[r2SCAN+U shifted to the HSE06 gap] CoAu₂F₈ (No. 14): refractive index n along [010] at λ = 589 nm = 1.63, index of refraction at 589 nm along a principal axis tilted 43° from a = 1.92, 589 nm refractive index for polarization 23° off the c-axis = 1.97
[r2SCAN+rVV10] Sr₃BiTe₄ (No. 139): unscreened Drude plasma energy = 3.96 eV, smallest principal value of unscreened ħω_p = 0.17 eV, lowest volume plasmon energy Ep = 1.93 eV, width of the transparent region above the plasmon frequency = 0.50 eV, percentage of solar radiation absorbed by an opaque slab = 53 %, visible light transmittance of a 10 nm film = 89 %
[r2SCAN+U] Li₂Mn₃O₇ (No. 2): hole effective mass mh* at 20° from [010] = 6.1 m_e, hole eff. mass (11° from a) = 12 m_e, valence-band hole effective mass at an angle of 10° to the reciprocal axis c* = 45 m_e
[HSE06] Rb₂PbCdCl₆ (No. 225): computed energy band gap = 3.46 eV